DFT results

Task: estimate the r2SCAN result for a (001) slab of InAgAu (about 9 Å thick, with Sn for the outermost Au) (remark: doubtful).
Answer: near-Fermi-level density of states (DOS, window half-width ≈ 0.2 eV) 0.309 states/eV per atom